First-principles data

Compound & Space group & System & Method & Result \\
\hline
NiHg$_4$ & Im$\bar{3}$m & neutral nickel vacancy, supercell of 25 atoms & DFT-LDA & DOS near E$_F$ (about ±0.4 eV) 0.382 states/eV per atom \\
AuSb$_4$Te$_7$ & P$\bar{3}$m1 & antimony-site bismuth (site 2 of 2), substituted fraction x = 1/12 & optB88-vdW & DOS near E$_F$ (about ±0.4 eV) 0.343 states/eV per atom \\
Pd$_3$Cu$_7$ & P$\bar{1}$ & palladium-site silver (next to 12 Cu), substituted fraction x = 1/9 & HSE & DOS near E$_F$ (about ±0.4 eV) 0.220 states/eV per atom \\
Zr$_7$C$_2$N$_5$ & P$\bar{1}$ & nitrogen-site oxygen (site 1 of 3), substituted fraction x = 1/10 & GGA-PBEsol & DOS near E$_F$ (about ±0.4 eV) 0.295 states/eV per atom \\
Mg3YLu2Ir2Au & Amm2 & - & r²SCAN-L & DOS near E$_F$ (about ±0.4 eV) 0.577 states/eV per atom \\
YCoC & P42/mmc & - & DFT-LDA & DOS near E$_F$ (about ±0.4 eV) 0.696 states/eV per atom; spin polarization ratio near the Fermi energy -31.53 %; largest atomic spin magnetic moment 0.496 μB \\
Pt$_8$Cu & I4/mmm & - & r²SCAN & DOS near E$_F$ (about ±0.4 eV) 1.226 states/eV per atom \\
WTiO4 & I41md & - & HSE12 & DOS near E$_F$ (about ±0.4 eV) 0.255 states/eV per atom \\
TiAg$_2$Cu$_3$Al$_4$ & Cm & neutral silver vacancy (13-fold site), supercell of 30 atoms & r²SCAN & DOS near E$_F$ (about ±0.4 eV) 0.480 states/eV per atom \\
LaRh$_2$PtB & P2/m & - & r²SCAN+SOC & DOS near E$_F$ (about ±0.4 eV) 0.232 states/eV per atom \\
PtNiAl$_2$ & I$\bar{4}$m2 & - & OFR2 & DOS near E$_F$ (about ±0.4 eV) 0.271 states/eV per atom \\
TaTi$_2$O$_6$ & P4$_2$/mnm & oxygen-site chlorine (site 1 of 2), substituted fraction x = 1/24 & r²SCAN & DOS near E$_F$ (about ±0.4 eV) 0.304 states/eV per atom; spin polarization ratio near the Fermi energy 74.06 %; cell spin magnetic moment 5 μB; largest atomic spin magnetic moment 0.516 μB \\